Calculated properties

Task: estimate the LAK + Landauer transport result for P-decorated Σ5 (210)[001] symmetric tilt GB in face-centred cubic Cu (substitutional at Cu site, 7.0 solute atoms/nm²) (remark: the same calculation in r2SCAN missed its lab check on pure metals' clean boundaries; the solute changed the boundary's structure; may not be converged).
Answer: increase in resistance-area product over the clean boundary 0.753 fΩ m², RA product 0.898 fΩ m², average reflection probability R 50.9 % and area-normalised Landauer conductance, G/A 0.5669 ×10¹⁵ S/m²

Q: What does r²SCAN + Landauer transport give for Al substituting for Ru at the asymmetric 52.2° grain boundary (3 -4 0)/(2 -11 10) (Σ75) in CsCl-type RuAl (lowest arrangement found, 5.99 antisite atoms per nm²) (remark: this method missed its lab check on pure metals' clean boundaries; includes any change in the boundary's own structure; a lower structure may exist; may depend on the cell's size)?
A: The increase in resistance-area product over the clean boundary is 1.36 fΩ m².

Task: estimate the r²SCAN + Landauer transport result for interstitial O at the asymmetric 31° grain boundary (-5 -3 4)/(-3 2 1) in θ-CuAl2 (site ranked 63 of 88 from the most stable by a learned potential, 0.91 solute atoms per nm²) (remark: this method missed its lab check on pure metals' clean boundaries).
Answer: increase in resistance-area product over the clean boundary 0.115 fΩ m², RA product 1.11 fΩ m², mean electron reflection probability for incidence from the (-5 -3 4) grain 52.1 %, mean electron reflection probability for incidence from the (-3 2 1) grain 50.6 % and area-normalised Landauer conductance, G/A 0.4608 ×10¹⁵ S/m²

Q: What does r²SCAN + Landauer transport give for N at the (10-11)[1-210] symmetric tilt grain boundary in hcp Ru (interstitial solute, 2.53×10¹⁴ atoms/cm²) (remark: this method missed its lab check on pure metals' clean boundaries)?
A: The increase in resistance-area product over the clean boundary is 0.179 fΩ m², the RA product is 0.462 fΩ m², the average reflection probability R is 42.9 % and the area-normalised Landauer conductance, G/A is 0.9277 ×10¹⁵ S/m².